Simulation summary

[DFT (r2SCAN)] Ba2ZnAmO6 in Fm-3m: nearest neighbours (Am–O) = 2.07 Å, nearest neighbours (Zn–O) = 2.11 Å, nearest neighbours (Ba–O) = 2.95 Å